{"formula": "cubic Pt2Y2O7", "sg": "Fd-3m", "xc": "r2SCAN", "peak center of the strongest Raman line [cm⁻¹]": 521, "area % of the strongest Raman peak": 56, "Raman scattering efficiency of the most intense mode [×10⁻⁹ per cm per sr]": 600, "combined scattering efficiency of all Raman-active modes [×10⁻⁹ per cm per sr]": 1100, "average ion-clamped dielectric constant": 6.37}
{"formula": "tetragonal SnF2", "xc": "r2SCAN", "static dielectric constant": 14}
{"formula": "SmOF", "sg": "R-3m", "case": "holes", "xc": "HSE06", "thermopower S with 1e+18 carriers/cm³ at 300 K [μV K⁻¹]": 712, "thermopower S with 1e+19 carriers/cm³ at 300 K [μV K⁻¹]": 514, "thermopower S with 1e+20 carriers/cm³ at 300 K [μV K⁻¹]": 315, "thermopower S with 1e+21 carriers/cm³ at 300 K [μV K⁻¹]": 121}
{"formula": "monoclinic NbOI2", "sg": "C2", "xc": "r2SCAN+rVV10", "1D u_rms(Nb) at 298 K [angstrom]": 0.086, "1D u_rms(O) at 298 K [angstrom]": 0.105, "1D u_rms(I) at 298 K [angstrom]": 0.106}
{"formula": "tetragonal SnTiHfO6", "sg": "P42nm", "case": "evaluated at temperature T = 300 K", "xc": "r2SCAN", "lattice thermal conductivity along the a axis within a single 100 nm grain [W/mK]": 5.5, "lattice thermal conductivity along the b axis within a single 100 nm grain [W/mK]": 5.5, "intragrain lattice thermal conductivity along c for a grain size of 100 nm [W/mK]": 4.8}
{"formula": "monoclinic AlSO5H", "sg": "C2/c", "xc": "r2SCAN", "high-frequency dielectric constant": 2.59, "ε_ionic": 4.14, "optical refractive index": 1.61, "birefringence Δn": 0.031, "below-bandgap Fresnel reflectance": 0.054, "electronic polarisability [Å³ per formula unit]": 6.34}
{"formula": "trigonal Bi2Mg2Yb", "sg": "P-3m1", "xc": "r2SCAN with spin–orbit coupling", "remark": "The undoped crystal's own electrons and holes change the coefficient by 10 μV/K or more up to 10²¹ per cm³ at 300 K, up to 10²¹ at 600 K and up to 10²¹ at 900 K, and the second set's often at heavier doping and lower temperature too. Those values, of which some even have their sign reversed, hang on the overlap, and on giving electrons and holes the same relaxation time. r2SCAN can close a real gap; The holes are so heavy that they may hop rather than move in bands, which the calculation assumes", "a-axis electrical conductivity per relaxation time σ/τ of the undoped material at 300 K [×10¹⁸ per Ω m s]": 32, "a-axis electrical conductivity per relaxation time σ/τ of the undoped material at 600 K [×10¹⁸ per Ω m s]": 67, "a-axis electrical conductivity per relaxation time σ/τ of the undoped material at 900 K [×10¹⁸ per Ω m s]": 100, "σ_cc/τ at zero doping and T = 300 K [×10¹⁸ per Ω m s]": 7.1, "σ_cc/τ at zero doping and T = 600 K [×10¹⁸ per Ω m s]": 13, "σ_cc/τ at zero doping and T = 900 K [×10¹⁸ per Ω m s]": 20}
{"formula": "orthorhombic Ta2ZnO6", "sg": "Imm2", "case": "mobile holes (h⁺)", "xc": "r2SCAN with spin–orbit coupling", "thermopower S with 1e+18 carriers/cm³ at 300 K [μV K⁻¹]": 658, "thermopower S with 1e+19 carriers/cm³ at 300 K [μV K⁻¹]": 461, "thermopower S with 1e+20 carriers/cm³ at 300 K [μV K⁻¹]": 266, "thermopower S with 1e+21 carriers/cm³ at 300 K [μV K⁻¹]": 93}
{"formula": "orthorhombic SnO", "sg": "Pmn21", "xc": "r2SCAN and r2SCAN+rVV10", "refractive index for polarisation parallel to the a-axis": 2.728, "refractive index for polarisation parallel to the b-axis": 2.434, "refractive index for light polarized along the c axis": 2.371, "expt.": "SnO (P4/nmm): refractive index = 2.78 (at 589 nm)"}
{"formula": "SrTa2O6", "sg": "C2/m", "case": "at 300 K", "xc": "r2SCAN", "median free path of the heat carriers [nm]": 36, "median group velocity of heat-carrying phonons [km/s]": 2.4, "median phonon lifetime (heat-carrying modes) [ps]": 14}
{"formula": "Sr3Al3Ge2SbO14", "sg": "P321", "xc": "r2SCAN", "phonon contribution to the Helmholtz free energy (T = 50 K) [meV atom⁻¹]": 74, "phonon contribution to the Helmholtz free energy (T = 100 K) [meV atom⁻¹]": 73, "phonon contribution to the Helmholtz free energy (T = 200 K) [meV atom⁻¹]": 64, "phonon contribution to the Helmholtz free energy (T = 298 K) [meV atom⁻¹]": 48, "phonon contribution to the Helmholtz free energy (T = 600 K) [meV atom⁻¹]": -35, "phonon contribution to the Helmholtz free energy (T = 1000 K) [meV atom⁻¹]": -199}
{"formula": "inverse perovskite AlSc3C", "case": "mobile holes (h⁺)", "xc": "r2SCAN with spin–orbit coupling", "remark": "The undoped crystal's own electrons and holes change the coefficient by 10 μV/K or more up to 10²⁰ per cm³ at 300 K, up to 10²¹ at 600 K and up to 10²¹ at 900 K, and the second set's often at heavier doping and lower temperature too. Those values, of which some even have their sign reversed, hang on the overlap, and on giving electrons and holes the same relaxation time. r2SCAN can close a real gap. HSE06 gives these bands no gap", "thermopower S with 1e+18 carriers/cm³ at 600 K [μV K⁻¹]": -31, "thermopower S with 1e+19 carriers/cm³ at 600 K [μV K⁻¹]": -30, "thermopower S with 1e+20 carriers/cm³ at 600 K [μV K⁻¹]": -17, "thermopower S with 1e+21 carriers/cm³ at 600 K [μV K⁻¹]": 78}